First-principles data

NiGa2SnO6 [R3] by r²SCAN+U -> theoretical band gap 2.51 eV
C8H12FeKN8 [C2/c] by r²SCAN+rVV10 -> theoretical band gap 0.91 eV